[PBEsol] Zr2S3 [P-31c]: density of states within about 0.4 eV of the Fermi level = 0.420 states/eV per atom
[r2SCAN] monoclinic ordered Ta1.25Nb0.75C [Cm], tungsten on the niobium site (site 1 of 3), 16.7% W: density of states within about 0.4 eV of the Fermi level = 0.299 states/eV per atom
[HSE06] trigonal NbW2 [P-3m1], neutral missing tungsten atom (next to 3 Nb and 5 W), 36-atom cell: density of states within about 0.4 eV of the Fermi level = 0.489 states/eV per atom
[PBEsol] tetragonal ZrPd6Bi [P4/mmm]: density of states within about 0.4 eV of the Fermi level = 0.422 states/eV per atom
[MS1] orthorhombic Ir2Si [Pnma]: density of states within about 0.4 eV of the Fermi level = 0.464 states/eV per atom
[HSE12] tetragonal Mg9In4 [I4/m], neutral antisite magnesium on the indium sublattice, 39-atom cell: density of states within about 0.4 eV of the Fermi level = 0.325 states/eV per atom
[PBEsol] orthorhombic Ba5RhAu2 [Pbam]: density of states within about 0.4 eV of the Fermi level = 0.671 states/eV per atom, shear modulus (Hill average) = 10.51 GPa, Young's modulus (Hill average) = 27.60 GPa, Poisson's ratio (Hill average) = 0.312, longitudinal speed of sound in a polycrystal = 2.343 km/s, transverse speed of sound in a polycrystal = 1.223 km/s
[r2SCAN] hexagonal TiNbGaC [P-6m2], silicon on the carbon site, 12.5% Si: density of states within about 0.4 eV of the Fermi level = 0.346 states/eV per atom
[HISS] ErPdCu4 [F-43m] (remark: doubtful: the run may have ended in a false, metastable or unconverged electronic or spin state): density of states within about 0.4 eV of the Fermi level = 0.937 states/eV per atom, spin polarisation near the Fermi level = -60.56 %, largest spin moment on one atom = 2.817 μB
[PBEsol] cubic Ti6Ir7Al16 [Fm-3m], gallium on the aluminum site (13-fold site), 1 in 16 (remark: doubtful): density of states within about 0.4 eV of the Fermi level = 0.524 states/eV per atom
[HISS] tetragonal Y4P3Se [I4/mmm], neutral missing phosphorus atom (site 1 of 2), 32-atom cell: density of states within about 0.4 eV of the Fermi level = 0.215 states/eV per atom
[PBEsol] triclinic Hf2Ta3Mo3C8 [P1], neutral missing molybdenum atom (site 2 of 3), 32-atom cell: density of states within about 0.4 eV of the Fermi level = 0.304 states/eV per atom
[PBEsol] TaCo2P2 [P-3m1], Te substituting for P, 1 in 12: density of states within about 0.4 eV of the Fermi level = 0.616 states/eV per atom
[TM] tetragonal La2Nb2O5S2 [I4/mmm]: density of states within about 0.4 eV of the Fermi level = 0.376 states/eV per atom
[PBEsol] monoclinic ordered GaAs0.4Sb0.6 [Cm], neutral missing gallium atom (site 2 of 5), 30-atom cell (remark: doubtful: it relaxed to a cell whose proportions differ from the given one's by over 8%): density of states within about 0.4 eV of the Fermi level = 0.288 states/eV per atom
[vdW-DF3-opt2] tetragonal WCo2Ni [P4/mmm], neutral antisite tungsten on the nickel sublattice, 32-atom cell: density of states within about 0.4 eV of the Fermi level = 0.806 states/eV per atom
[HSE06] monoclinic ordered Ba0.25Ca0.75Al2 [Cm], neutral missing aluminum atom (site 1 of 6), 36-atom cell: density of states within about 0.4 eV of the Fermi level = 0.421 states/eV per atom
[HSE06] trigonal Y2Zn6Ge3 [P31m]: density of states within about 0.4 eV of the Fermi level = 0.135 states/eV per atom
[PBEsol] tetragonal MgV2O4 [I4_1/amd], iron on the vanadium site, 1 in 8: density of states within about 0.4 eV of the Fermi level = 0.633 states/eV per atom, spin polarisation near the Fermi level = -6.73 %, net spin moment of the cell = 2.485 μB, largest spin moment on one atom = 3.468 μB
[AM05] Yb2MnSe4 [I41/amd] (remark: 4f moments left out): density of states within about 0.4 eV of the Fermi level = 0.026 states/eV per atom, spin polarisation near the Fermi level = 52.64 %, largest spin moment on one atom = 4.126 μB
[r2SCAN] monoclinic SrZnF5 [C2/c], potassium on the strontium site, 1 in 4 (remark: doubtful: the average over energy may be far from the value at the Fermi level itself, and can even change the other way): density of states within about 0.4 eV of the Fermi level = 0.684 states/eV per atom
[HSE06] rhombohedral MoCu5 [R-3c]: density of states within about 0.4 eV of the Fermi level = 0.519 states/eV per atom
[HSE06] orthorhombic Zr4TiZn [Cmmm]: density of states within about 0.4 eV of the Fermi level = 0.964 states/eV per atom
[r2SCAN] TaMoC2 [P-6], neutral Mo vacancy (3-fold site), 36-atom cell: density of states within about 0.4 eV of the Fermi level = 0.302 states/eV per atom